According to GW (G0W0@PBEsol), K2NaLiZn2Se4 (space group C222) has a calculated band gap of 2.66 eV. At the DFT-PBEsol level, Na2MnSnS4 (space group I-4) shows a bulk modulus of 27 GPa. At the DFT-r2SCAN level, InBPSb (space group P21/m) (remark: doubtful: it relaxed to a cell whose proportions differ from the given one's by over 8%) shows a lowest optical phonon at the zone centre (negative if imaginary) of -53.91 cm⁻¹. At the rVV10 level, SnZr3STe7 (space group P3m1) shows a density of states within about 0.4 eV of the Fermi level of 0.401 states/eV per atom. According to HISS, SrScZn2Ga2 (space group P-3m1) (at the lattice parameters of SrYZn2Ga2) has a calculated band gap of 0.00 eV. According to SCAN+rVV10, Y2CuAu (space group Fm-3m) has a density of states within about 0.2 eV of the Fermi level of 0.511 states/eV per atom and a mean Fermi velocity of 5.110 10⁵ m/s. According to DFT-HSE06, LuAu2In2 (space group I4/mmm) (at the lattice parameters of LaAu2In2) has a density of states within about 0.2 eV of the Fermi level of 0.396 states/eV per atom. According to DFT-r2SCAN, famatinite-type Cu3AsSe4 (ε = +1.6% along [001], all other strain components zero) has a mean distance to the nearest neighbour of 2.406 Å, a shortest distance from Cu to its first shell of neighbours of 2.394 Å and a longest distance from Cu to its first shell of neighbours of 2.415 Å.